crystal; space group; case; theory; remark; result
K4BaU3O12; Im-3m; -; r2SCAN+SOC; -; undoped carriers of each sign (900 K) 3.1e+16 per cm³
Cd₄OS₃; Pmn2₁; -; r²SCAN; -; "rms displacement along one axis at 0 K (Cd) 0.046 Å; rms displacement along one axis at 0 K (O) 0.059 Å; rms displacement along one axis at 0 K (S) 0.054 Å"
Ga₃AsTeSe₂; Cm; -; r2SCAN+rVV10; -; "highest phonon frequency 297 cm-1; highest longitudinal phonon frequency at gamma 297 cm-1; mean phonon frequency 157 cm-1; Debye temperature of the mean phonon frequency 301 K; widest phonon gap 9 cm-1; zero point energy 29.2 meV/atom"
SrRuB; P4/nmm; -; r²SCAN; -; phonon energy below which half of the resistivity at 77 K lies 12 meV
DyTiO3Cl; C2/m; holes; r2SCAN+SOC; -; "Seebeck coefficient at 300 K (doping 1e+18 per cm³) 742 μV/K; Seebeck coefficient at 300 K (doping 1e+19 per cm³) 544 μV/K; Seebeck coefficient at 300 K (doping 1e+20 per cm³) 346 μV/K; Seebeck coefficient at 300 K (doping 1e+21 per cm³) 152 μV/K"
perovskite GaLuO₃; -; -; r²SCAN; -; "rms displacement at 298 K (O, a) 0.069 Å; rms displacement at 298 K (O, b) 0.075 Å; rms displacement at 298 K (O, c) 0.071 Å"
SnZn₂SiAs₄; I4̄; -; HSE06+SOC; -; undoped Seebeck coefficient (900 K) -382 μV/K
Ga₅P₃Te₃; Pmm2; at 300 K; r2SCAN+rVV10; -; "lattice thermal conductivity 7.8 W/(m K); isotopically pure lattice thermal conductivity 8.2 W/(m K); lattice thermal conductivity in 100 nm grains 4.7 W/(m K); lattice thermal diffusivity 5.0 mm²/s; isochoric heat capacity 1.55 MJ/(m³ K); heat capacity weighted anharmonic linewidth percent of frequency 0.69"
Ca2BN2H; Pnma; at 300 K; r²SCAN; -; "lattice thermal conductivity 4.6 W/(m K); isotopically pure lattice thermal conductivity 4.7 W/(m K); lattice thermal conductivity in 100 nm grains 3.7 W/(m K); lattice thermal diffusivity 2.3 mm²/s; isochoric heat capacity 1.97 MJ/(m³ K); heat capacity weighted anharmonic linewidth percent of frequency 1.9"
TiSi2-type titanium digermanide; -; at 300 K; r²SCAN; "metallic, and in good metals electrons carry most of the heat; the lattice part leaves out scattering by electrons, so may be too high"; "electronic thermal conductivity by Wiedemann Franz at 300 K 52 W/(m K); lattice thermal conductivity (a) 7.3 W/(m K); lattice thermal conductivity (b) 7.1 W/(m K); lattice thermal conductivity (c) 14 W/(m K)"
Cs₂SnI₆O₁₈; R3̄; -; r²SCAN; -; isochoric specific heat at 298 K 0.369 J/(g K)
Ga₂Ag₂Se₃S; C2; -; HSE; -; "electronic permittivity 6.63; refractive index 2.57; birefringence 0.056; reflectance below the gap 0.194; electronic polarisability 29.8 Å³ per formula unit"
Sb8S9; R-3m; -; r2SCAN+rVV10; -; volume 25 Å³/atom
In7AlSb8; F-43m; -; r2SCAN+SOC; The undoped crystal's own electrons and holes change the coefficient by 10 μV/K or more up to 10¹⁸ per cm³ at 300 K, up to 10¹⁹ at 600 K and up to 10¹⁹ at 900 K, and the second set's often at heavier doping and lower temperature too. Those values, of which some even have their sign reversed, hang on the gap, and on giving electrons and holes the same relaxation time. r2SCAN usually makes a gap too narrow. HSE06 gives these bands a gap of 0.38 eV; "undoped conductivity over relaxation time (300 K) 0.072 ×10¹⁸ per Ω m s; undoped conductivity over relaxation time (600 K) 0.46 ×10¹⁸ per Ω m s; undoped conductivity over relaxation time (900 K) 1.1 ×10¹⁸ per Ω m s"
GaCuSeS; Cc; electron transport; HSE06+SOC; -; "highest power factor over relaxation time (300 K) 1.5 ×10¹⁰ W/(m K² s); highest power factor over relaxation time (600 K) 4.2 ×10¹⁰ W/(m K² s); highest power factor over relaxation time (900 K) 7.6 ×10¹⁰ W/(m K² s)"
ordered Sr₀.₅Ca₀.₅P; P6̄2m; at 600 K; r2SCAN+rVV10; -; "cubic forces at classical thermal displacements percent of harmonic 28; four phonon percent of heat carrying phonons scattering 8; tunnelling percent of conductivity 8"
CaRuF6; R-3; -; r2SCAN and HSE06; -; static dielectric constant 5
Sc₂BaF₈; C2; -; r²SCAN; signs depend on the cell's orientation; "piezoelectric strain coefficient (d34) -11.2 pC/N; piezoelectric strain coefficient (d36) -14.6 pC/N"
AgLaCaTe₂Se; Cmcm; at 300 K; r2SCAN+rVV10; -; "median free path (heat carriers) 9.0 nm; median speed (heat carriers) 1.6 km/s; median lifetime (heat carriers) 5.3 ps"
diopside (calcium magnesium disilicate); C2/c; -; r²SCAN; -; "rms displacement along one axis at 298 K (Ca) 0.083 Å; rms displacement along one axis at 298 K (Mg) 0.070 Å; rms displacement along one axis at 298 K (Si) 0.060 Å; rms displacement along one axis at 298 K (O) 0.077 Å"
SnCaTeO₆; P312; -; r²SCAN; -; theoretical least direct gap with spin-orbit coupling 3.75 eV
La3InS6; P21212; -; r²SCAN; signs depend on the cell's orientation; "ions' part of the Pockels coefficient (r63) 1.14 pm/V; ions' part of the Pockels coefficient (r41) 0.04 pm/V; ions' part of the Pockels coefficient (r52) -0.01 pm/V"
Li2CoGeS4; Pc; at 300 K; r²SCAN; -; "cubic forces at classical thermal displacements percent of harmonic 20; four phonon percent of heat carrying phonons scattering 10; tunnelling percent of conductivity 1"
Cd₂Mg₂Te₃Se; C2; -; r2SCAN+rVV10; -; "energy above hull 42 meV/atom; cohesive energy 2.91 eV/atom; density 4.75 g/cm³; formation energy with spin-orbit coupling -0.835 eV/atom"